{"formula": "bare (110) face of RuAl", "case": "Ru atom (bonded to 7 C, and to 2 Al and 2 Ru of the surface) of intact adsorbed Ru(EtCp)2, adsorbed at an areal density of 1.00/nm²", "xc": "r2SCAN ΔSCF on r2SCAN+rVV10 geometries", "remark": "not checked against measurements; partly dissociated, with a bond stretched by over 18%; at best metastable, as a reacted form is lower; less sure for a transition metal in a compound", "core-level Ru 3d5/2 binding-energy shift (relative to Ru bonded to 10 C in gaseous Ru(EtCp)2, after adding the adsorbate-free surface's work function) [eV]": -1.06, "initial-state part of the Ru 3d5/2 shift (relative to Ru bonded to 10 C in gaseous Ru(EtCp)2, after adding the adsorbate-free surface's work function) [eV]": 1.80, "final-state (screening) part of the Ru 3d5/2 shift (relative to Ru bonded to 10 C in gaseous Ru(EtCp)2, after adding the adsorbate-free surface's work function) [eV]": -2.86}